According to RPBE//rev-vdW-DF2, the reaction SiH2CH3* → CH3* + SiH2* on Mo(110) (remark: not checked against measurements) has a ΔE_r (each adsorbed species calculated separately) of 0.23 eV.